GeS (germanium monosulfide), isolated sheet by r2SCAN meta-GGA (remark: doubtful) -> ionization energy 6.74 eV
Nb3Br8, neutral Nb vacancy in a sheet, 33-atom cell, Br-rich by r2SCAN meta-GGA -> formation energy -2.69 eV
Co2ZrSi2 (space group I4/mmm) by r2SCAN meta-GGA -> density of states within about 0.4 eV of the Fermi level 0.489 states/eV per atom
Np2NSb (space group R-3m) by GGA-PBEsol -> magnetic moment 1.85 μB per atom
Ti3Fe2Pd, (110) slab, about 8 Å thick (on the ordered crystal's own axes), with Mn for the outermost Fe by GGA-PBEsol -> work function 4.53 eV
CuAuF5 (space group C2/c), Cr incorporated on the Cu sublattice, 1 in 4 by HLE17 -> net spin moment of the cell 5 μB, largest spin moment on one atom 2.963 μB
BaRh2Si2 (space group P21/c) by BEEF-vdW -> density of states within about 0.4 eV of the Fermi level 0.340 states/eV per atom
Pt2Sn3 (space group P63/mmc), Sc substituting for Sn (10-fold site), 16.7% Sc by r2SCAN meta-GGA -> lattice constant a 4.352 Å, lattice constant c 13.00 Å, mean distance from the doped site to its 10 nearest neighbours 3.021 Å, change in volume per atom -1.236 %
SnGe3Te4 (space group Cmc21) by DFT-LDA (remark: doubtful: it includes the strain energy of another functional's geometry) -> energy of mixing from SnTe and GeTe in the Pnma structure 53.09 meV/atom
Ba4Sr4Ca5 (space group I4/m), (100) surface, 14.8 Å film by AM05 (remark: doubtful: it includes the strain energy of another functional's geometry) -> surface energy 0.58 J/m²
Sr2FeNbO6 (strontium iron niobate) (space group Fm-3m) by r2SCAN+rVV10 (remark: not the ground state) -> largest spin moment on one atom 4.059 μB
BiInTe3 (space group P21/m), sheet, 2 layers by PET-OMat-S+D3(BJ) (machine-learned potential) -> cleavage energy 0.26 J/m²
CoCu2Al4 (space group C2/m), (110)-oriented surface, 7.9 Å film by r2SCAN meta-GGA -> mean distance to the nearest neighbour 2.422 Å, distance between the film's outermost nuclei 6.765 Å, shortest distance between two atoms 2.303 Å
Mg4RhNi (space group P4/mmm), (110) surface, 6.6 Å film by HSEsol (remark: doubtful: it includes the strain energy of another functional's geometry) -> surface energy 1.36 J/m²
Hf2TaMoSi2 (space group Pmc21), vanadium incorporated on the Ta sublattice, 1 in 4 by r2SCAN meta-GGA -> substitution energy 0.06 eV
Ni6AuCu2Sn3 (space group I4/mmm), neutral H interstitial, 24-atom cell by r2SCAN meta-GGA -> density of states within about 0.4 eV of the Fermi level 0.497 states/eV per atom
Y8O3N3 (space group C222) by TPSS (remark: doubtful: it includes the strain energy of another functional's geometry) -> formation energy -2.04 eV per atom
W3MoSe4Te4 (space group Pm), Br incorporated on the Te sublattice (site 3 of 4), 25% Br by r2SCAN+rVV10 -> density of states within about 0.4 eV of the Fermi level 0.249 states/eV per atom
In3Ga5Se4S4 (space group Pm), isolated sheet, 2 layers by N12 (remark: doubtful) -> ionization energy 5.39 eV
SrMg5SeS5 (space group P1) by GLLB-SC -> hole mass (harmonic mean over directions) 0.662 m_e
Os2AlInO8 (space group P-1) by SCAN+rVV10 (remark: doubtful: it includes the strain energy of another functional's geometry) -> formation energy -1.69 eV per atom
ScPtGa (space group P-6m2), neutral Ga antisite on the Pt site, 36-atom cell by r2SCAN+rVV10 -> density of states within about 0.4 eV of the Fermi level 0.478 states/eV per atom
Ba3Sc4O9 (space group R-3m), Mn substituting for Sc (site 2 of 2), 1 in 12 by HSE06 hybrid DFT -> calculated widest gap near the Fermi level 3.018 eV, calculated gap between filled and empty levels 3.018 eV, net spin moment of the cell 4 μB, largest spin moment on one atom 3.500 μB
Rh5Sn7 (space group I4mm), neutral Sn antisite on the Rh site (10-fold site), 36-atom cell, Sn-rich by r2SCAN meta-GGA -> formation energy 1.20 eV